{"compound": "adsorbed GeH4 on a hydroxylated monoclinic HfO2(-111) slab with 2.3 terminal OH, 2.3 bridging OH and 2.3 H2O per square nanometre", "system": "molecular adsorbate, areal density 0.76 nm⁻²", "method": "rev-vdW-DF2//r2SCAN+rVV10", "remark": "not checked against measurements", "adsorption energy (negative if bound) [eV]": -0.29}
{"compound": "C2H4/α-cristobalite SiO2(101) with 4.9 Si–CH3 nm⁻²", "system": "molecular adsorbate, areal density 0.61 nm⁻²", "method": "HSE06-D3//r2SCAN+rVV10", "remark": "not checked against measurements", "adsorption energy (negative if bound) [eV]": -0.22}
{"compound": "WF6 on O-terminated TiN(111), with 1 ML O in the next-layer N sites and 1/3 of the O atoms capped by H", "system": "molecular adsorbate, areal density 1.08 nm⁻²", "method": "rev-vdW-DF2", "remark": "not checked against measurements; an idealized termination", "adsorption energy (negative if bound) [eV]": -0.77}
{"compound": "HF adsorbed on Cl-terminated Si(111), with one Cl on each top Si atom", "system": "molecular adsorbate, areal density 0.87 nm⁻²", "method": "r2SCAN+rVV10", "remark": "not checked against measurements", "adsorption energy (negative if bound) [eV]": -0.17}
{"compound": "WCl5 on clean α-Al2O3(0001)", "system": "molecular adsorbate, areal density 0.73 nm⁻²", "method": "HSE06-D3//r2SCAN+rVV10", "remark": "not checked against measurements; at best metastable, as a reacted form is lower in r2SCAN+rVV10; a bond of the surface opens", "adsorption energy (negative if bound) [eV]": -3.29}
{"compound": "MeSH adsorbed on bare Mo(110)", "system": "molecular adsorbate, areal density 0.89 nm⁻²", "method": "rev-vdW-DF2", "remark": "the same calculation in r2SCAN+rVV10 missed its lab check; at best metastable, as a reacted form is lower in r2SCAN+rVV10", "adsorption energy (negative if bound) [eV]": -1.63}
{"compound": "H2O adsorbed on Ru(0001) bearing a monolayer H overlayer in fcc hollows", "system": "molecular adsorbate, areal density 0.99 nm⁻²", "method": "vdW-DF2", "remark": "not checked against measurements", "adsorption energy (negative if bound) [eV]": -0.13}
{"compound": "Ta(N(CH3)2)5 adsorbed on N-terminated ε-TaN(10-11)", "method": "r2SCAN+rVV10//rev-vdW-DF2", "remark": "the same calculation in rev-vdW-DF2 missed its lab check; some starts fell apart, so it may be short-lived", "adsorption energy (negative if bound) [eV]": -3.18, "formation energy (against Ta(s), CH4(g), NH3(g) and H2(g)) [eV]": 6.46}
{"compound": "atomic O adsorbed on amorphous Si3N4 with 4.3 NH2 and 4.3 NH per nm²", "system": "coverage 0.86 per nm²", "method": "RPBE-D3//r2SCAN+rVV10", "remark": "not checked against measurements; one small patch, and a learned potential made the glass; the surface is metastable, as it has a lower form; a bond of the surface opens", "adsorption energy (negative if bound) [eV]": -3.38, "adsorption energy (against half a free O2 molecule) [eV]": -0.48}
{"compound": "MoCl5 on fluorinated m-ZrO2(-111), surface F density 18.0 × 10¹⁴ cm⁻²", "system": "molecular adsorbate, areal density 0.75 nm⁻²", "method": "r2SCAN+rVV10", "remark": "not checked against measurements; the surface is metastable, as it has a lower form; a bond of the surface opens", "adsorption energy (negative if bound) [eV]": -0.86}
{"compound": "NbCl5 adsorbed on the clean, buckled-dimer Ge(100)-p(2×2) surface", "system": "molecular adsorbate, areal density 0.78 nm⁻²", "method": "rev-vdW-DF2//r2SCAN+rVV10", "remark": "the same calculation in r2SCAN+rVV10 missed its lab check; partly dissociated, with a bond stretched by over 18%", "adsorption energy (negative if bound) [eV]": -1.60}